Simulation summary

α-quartz SiO₂, Irᵢ center, total magnetization (μB): 2 for q = +1, 1 for q = 0, metastable minimum for q = +1; HSE06 (remark: such barriers missed their lab check, and real ones can be far lower); electron capture barrier Eb (classical, CCD, initial charge state q = +1) 1.77 eV; electron capture barrier from Marcus theory (initial charge state +1) 0.49 eV; ΔEb for h⁺ capture (Marcus), initial charge state 0 0.61 eV
monoclinic HfO₂, As_Hf center, spin state with total moment 1 μB for defect charge 0 and 0 μB for defect charge -1; r²SCAN (remark: one charge is never the lowest (negative U); the host also self-traps holes; from an extrapolated curve; such barriers missed their lab check, and real ones can be far lower); classical thermal barrier for hole capture from the 1D configuration-coordinate model, starting charge state -1 0.05 eV
InGaZnO₄ (P2/m, #10), S_O center, ordered cation arrangement, at the O site with 1 Ga and 3 In nearest neighbours, mean distance 2.15 Å, net magnetization 1 μB in charge state +5 and 0 μB in charge state +4, metastable structure in charge state +4; DD-r2SCAN (remark: it has rearranged away from the named sites; one charge is never the lowest (negative U); an unsure charge correction; from an extrapolated curve; such barriers missed their lab check, and real ones can be far lower); electron capture barrier Eb (classical, CCD, initial charge state q = +5) 0.29 eV
Si, nearest-neighbor Bi_Si–V_Si pair, spin state with total moment 2 μB for defect charge +1 and 1 μB for defect charge 0; r²SCAN (remark: the spin is unsure; may be a broken-symmetry spin state; such barriers missed their lab check, and real ones can be far lower); classical thermal barrier for hole capture from the 1D configuration-coordinate model, starting charge state 0 0.00 eV; ΔEb for h⁺ capture (Marcus), initial charge state 0 0.00 eV
rutile TiO2 (P42/mnm), Ag on Ti's site, net spin 0 μB at charge +1 and 1 μB at charge 0; HISS (remark: the same atoms are lower as another defect; depends on the cell's size; the host also self-traps holes; such barriers missed their lab check, and real ones can be far lower); classical thermal barrier for hole capture from the 1D configuration-coordinate model, starting charge state 0 0.00 eV; ΔEb for h⁺ capture (Marcus), initial charge state 0 0.00 eV
AlN, Ge_N center, spin state with total moment 3 μB for defect charge +2 and 2 μB for defect charge +1; DD-r2SCAN (remark: such barriers missed their lab check, and real ones can be far lower); classical thermal barrier for hole capture from the 1D configuration-coordinate model, starting charge state +1 0.86 eV; ΔEb for h⁺ capture (Marcus), initial charge state +1 0.68 eV
β-Si₃N₄ (P6₃/m, #176), Rhᵢ center, spin state with total moment 1 μB for defect charge +2 and 2 μB for defect charge +1; r²SCAN (remark: such barriers missed their lab check, and real ones can be far lower); classical thermal barrier for hole capture from the 1D configuration-coordinate model, starting charge state +1 0.17 eV
monoclinic ZrO2 (P21/c), S on O's site, on the O site with 3 Zr neighbours at a mean 2.09 Å, net spin 1 μB at charge +3 and 0 μB at charge +2, in a metastable form at charge +2; HSE06 (remark: it has rearranged away from the named sites; one charge is never the lowest (negative U); the host also self-traps holes; such barriers missed their lab check, and real ones can be far lower); classical thermal barrier for hole capture from the 1D configuration-coordinate model, starting charge state +2 0.00 eV; ΔEb for h⁺ capture (Marcus), initial charge state +2 0.00 eV
GaN, Pt_Ga center, spin state with total moment 3 μB for defect charge 0 and 2 μB for defect charge -1; DD-r2SCAN (remark: the carrier changes its orbital on the way; from an extrapolated curve; such barriers missed their lab check, and real ones can be far lower); electron capture barrier Eb (classical, CCD, initial charge state q = 0) 0.07 eV
4H-SiC, B_Si center, at the h site of Si, total magnetic moment 1 μ_B for q = 0 and 0 μ_B for q = -1; HISS (remark: the carrier changes its orbital on the way; from an extrapolated curve; such barriers missed their lab check, and real ones can be far lower); classical thermal barrier for hole capture from the 1D configuration-coordinate model, starting charge state -1 0.05 eV
alpha-Al2O3 (R-3c), interstitial Au, net spin 0 μB at charge +3 and 1 μB at charge +2, in a metastable form at charge +2; HISS (remark: the same atoms are lower as another defect; one vibration describes it poorly; such barriers missed their lab check, and real ones can be far lower); classical thermal barrier for hole capture from the 1D configuration-coordinate model, starting charge state +2 0.77 eV
zinc-blende SiGe (F-43m), Pd on Si's site, an ordered alloy, net spin 1 μB at charge +1 and 0 μB at charge 0; HSE06 (remark: the same atoms are lower as another defect; the spin is unsure; from an extrapolated curve; such barriers missed their lab check, and real ones can be far lower); classical thermal barrier for hole capture from the 1D configuration-coordinate model, starting charge state 0 0.02 eV